- W2MoCrN4 [P3m1]: LAK (remark: doubtful) N(E) within ~0.4 eV of E$_{F}$ 0.450 states/eV per atom
- CoNiSi$_{2}$ [Pmn2$_{1}$, No. 31], Zn at the Ni position (ZnNi), Zn doping level: 12.5%: DFT (LDA) N(E) within ~0.4 eV of E$_{F}$ 0.325 states/eV per atom
- TaNbC$_{2}$ [R$\bar{3}$m, No. 166], vanadium at the Nb position, 1-in-7 replacement: DFT (LDA) N(E) within ~0.4 eV of E$_{F}$ 0.347 states/eV per atom
- A15 trimolybdenum silicide [Pm$\bar{3}$n, No. 223]: DFT-r2SCAN N(E) within ~0.4 eV of E$_{F}$ 0.461 states/eV per atom
- TaWMo$_{2}$ [P2/m, No. 10], Ti at the W position (TiW), Ti doping level: 25%: LAK N(E) within ~0.4 eV of E$_{F}$ 0.556 states/eV per atom
- NaGa$_{4}$ [I4/mmm, No. 139], Cd at the Na position (CdNa), 1-in-5 replacement: DFT-r2SCAN N(E) within ~0.4 eV of E$_{F}$ 0.242 states/eV per atom
- Ba2FeTaO6 [P4/mmm], N substituting for O (next to 1 Fe and 1 Ta), 16.7% N: LAK N(E) within ~0.4 eV of E$_{F}$ 0.093 states/eV per atom, spin polarization ratio near the Fermi energy 70.30 %, total spin magnetic moment of the cell 4 μB, largest atomic spin magnetic moment 3.449 μB
- Ti$_{8}$CN$_{3}$ [C222, No. 21]: DFT-PBE N(E) within ~0.4 eV of E$_{F}$ 0.506 states/eV per atom
- NaGe$_{5}$ [P$\bar{4}$2$_{1}$m, No. 113]: LAK N(E) within ~0.4 eV of E$_{F}$ 0.193 states/eV per atom
- rock-salt indium phosphide [Fm$\bar{3}$m, No. 225], O at the P position (OP), 1-in-16 replacement: RPBE (remark: doubtful) N(E) within ~0.4 eV of E$_{F}$ 0.392 states/eV per atom
- C15 TiCo$_{2}$: DFT-r2SCAN N(E) within ~0.4 eV of E$_{F}$ 1.296 states/eV per atom
- SnSiSe4, sheet: DFT-PBE (remark: doubtful) N(E) within ~0.4 eV of E$_{F}$ 0.130 states/eV per atom